crystal, symmetry, case, functional, remark, result
η-AuSn4(001) surface, "Ccce, no. 68", 6.6 Å thick film, r²SCAN, -, work function Φ 4.17 eV
C11b FeAl2(110) surface, -, 10.5 Å thick film, LDA, doubtful, work function Φ 4.62 eV
Hf3ZrO8, "Amm2, no. 38", "Nb_Hf defect (site 1 of 2), 1/6 substitution", PET-OMat-S (machine-learned potential), -, substitution energy 3.87 eV
HfZr3Si4S4, "I4mm, no. 107", "Se_S defect (next to 5 Zr), 1/8 substitution", LDA, doubtful: it includes the strain energy of another functional's geometry, substitution energy 0.79 eV